Calculated properties

With MACE-MPA-0 (machine-learned potential), we obtain for VCrNi₈ (P4/m) a compression modulus of 204 GPa.

With r2SCAN+rVV10, we obtain for ZnC₂N₂S₂ (C2/m) a compression modulus of 25 GPa.

Calculations on Ga₃AlP₂As₂ (Cmm2) with r2SCAN meta-GGA yield a compression modulus of 82 GPa.

Calculations on TiCo₂Al₃ (P4/mmm) with PET-OMat-S (machine-learned potential) yield a compression modulus of 143 GPa.

Calculations on BaCaPd4Zn4 (Cmmm) with GGA-PBEsol yield a compression modulus of 80 GPa.

With PET-MAD-S 1.6 (machine-learned potential), we obtain for Mo2WB2 (P4/mbm) a compression modulus of 250 GPa.

With PET-MAD-S 1.6 (machine-learned potential), we obtain for In₂Ga₃As₄Sb (I4̄m2) a compression modulus of 56 GPa.

Calculations on MgZrIrTl (F-43m) with PET-OMat-S (machine-learned potential) yield a compression modulus of 125 GPa.

With PET-OMat-S+D3(BJ) (machine-learned potential), we obtain for In₃AlP₃Bi (Cm) a compression modulus of 56 GPa.

Calculations on Sr₂HfS₄ (I4/mmm) with DFT-LDA yield a compression modulus of 72 GPa.

With HSE06 hybrid DFT, we obtain for Sc3RhNi2 (P4/mmm) a compression modulus of 125 GPa.

Calculations on MgScRuCu (F4̄3m) with GGA-PBEsol yield a compression modulus of 116 GPa.

Calculations on GaGe₂Sb (I4̄2d) with GGA-PBEsol yield a compression modulus of 56 GPa.

With PET-OMAD-S (machine-learned potential), we obtain for SrCu2O2 (I41/amd) a compression modulus of 77 GPa.

Calculations on InGa₂AlP₄ (I4̄) with PET-OMAD-S (machine-learned potential) yield a compression modulus of 76 GPa.

With GGA-PBEsol, we obtain for YGaCu2Te4 (P2/m) a compression modulus of 43 GPa.

With SevenNet-0 (machine-learned potential), we obtain for Zr₆Cr₃Ir₂Au (Cmmm) a compression modulus of 193 GPa.

With PET-OMAD-S (machine-learned potential), we obtain for AlB₃P₄ (Cm) a compression modulus of 129 GPa.

With GGA-PBEsol, we obtain for RbLiSO₄ (lithium rubidium sulfate) (F4̄3m) a compression modulus of 42 GPa.

With GGA-PBEsol, we obtain for BaSr₅Si₂O₁₀ (Fmm2) a compression modulus of 77 GPa.

Calculations on zinc-blende gallium nitride (at 12 GPa) with r2SCAN meta-GGA (remark: doubtful: the result may have an error that comes from the set-up or the analysis) yield a compression modulus of 240 GPa. In the lab, GaN (wurtzite, P63mc) at ambient pressure shows a bulk modulus of 195 GPa.

With PET-OMat-S (machine-learned potential), we obtain for ScIn₅N₆ (P4̄m2) a compression modulus of 122 GPa.

With rVV10, we obtain for SrPbCl₂I₂ (P1̄) a compression modulus of 23 GPa.

Calculations on In₄Al₃P₆Bi (Cm) with PET-MAD-S 1.6 (machine-learned potential) yield a compression modulus of 65 GPa.

Calculations on YLu5WO12 (P1) with GGA-PBEsol yield a compression modulus of 159 GPa.

Calculations on Ba₂ZnCd₃Ge₄ (C222) with PET-MAD-S 1.6 (machine-learned potential) yield a compression modulus of 49 GPa.

Calculations on CaNi₂Al (R3̄m) with GGA-PBEsol yield a compression modulus of 71 GPa.

Calculations on HfRh₂Cu (Fm3̄m) with SevenNet-l3i5 (machine-learned potential) yield a compression modulus of 178 GPa.

With AM05, we obtain for MnRuNiAl (F4̄3m) a compression modulus of 203 GPa.

Calculations on Mg₂ZrO₄ (C2/m) with GGA-PBEsol yield a compression modulus of 137 GPa.

Calculations on NbSiSb (P4/nmm) with GGA-PBEsol yield a compression modulus of 147 GPa.

Calculations on YAuSe2 (R-3m) with PET-OMat-S (machine-learned potential) yield a compression modulus of 45 GPa.